Calculated properties

Compound, Case, Functional, Remark, O–O bond distance [angstrom], "ω_max of the defect (harmonic, host fixed) [cm⁻¹]", avg. Bader charge per atom of that O [e]
O interstitial in amorphous In-Ga-Zn-O (In:Ga:Zn = 1:3:2), "charge 0, as a peroxide ion, with O bonded to Ga at 1.94 Å, Ga at 2.12 Å, and O bonded to Zn at 2.02 Å, Ga at 2.16 Å, Zn at 2.19 Å", r2SCAN, a learned potential made the glass, 1.487, 876, -0.71